| Crystal | Space group | Functional | Incompressibility [GPa] |
|---|---|---|---|
| In3Ga2Te5 | C2/m | MACE-MPA-0 (machine-learned potential) | 39 |
| SnGe3STeSe2 | Pm | GGA-PBEsol | 46 |
| Ca3Zn2Ge4 | C2/m | PET-OMAD-S (machine-learned potential) | 57 |
| Sr3Fe2SnO9 | P-3m1 | GGA-PBEsol | 129 |
| IrRh8 | I4/mmm | GGA-PBEsol | 306 |
| SrPdAgAs2 | P4/nmm | PET-OMat-S (machine-learned potential) | 73 |
| Co2AgNi6Cu6 | Fmm2 | EAM (force field) | 136 |
| Cs4MgAsP | R3m | r²SCAN | 12 |